Within r²SCAN, bct ErRh4B4 is found to have a ħω_p of 2.36 eV, an rms Fermi velocity ⟨v_F²⟩^(1/2) of 2.20 ×10⁵ m/s, a resistivity–mean free path product (ρλ) of 21.4 ×10⁻¹⁶ Ω m², a lowest Drude plasma frequency of 2.24 eV, a largest intraband plasma frequency of 2.42 eV and a ρλ along the most favorable axis of 21.1 ×10⁻¹⁶ Ω m². Within r²SCAN, rhombohedral AmHf(BO3)2 [R-3c, #167] is found to have a number of electrons in occupied 2p states per B atom of 1.0, a B 2p-band center vs. VBM (occupied states) of -8.68 eV, a number of electrons in occupied 2p states per O atom of 4.9 and an O 2p-band center vs. VBM (occupied states) of -6.98 eV.